DFT results

At the r²SCAN ΔSCF on r²SCAN+rVV10 geometries level, a V atom (in Cl2OV; bonded to O and 2 Cl, and to 2 O of the surface) of the adsorbed product of the step O-H* + VOCl3 → O-VOCl2* + HCl on hydroxyl-covered monoclinic HfO₂(1̄11) with OH densities of 2.3 nm⁻² (terminal) and 2.3 nm⁻² (bridging) (coverage 0.76 × 10¹⁴ cm⁻²) (remark: not checked against measurements; the product may have lower forms; less sure for a transition metal in a compound) shows an initial-state part of the V 2p3/2 shift (relative to V bonded to O and 3 Cl in gaseous VOCl3) of -0.37 eV.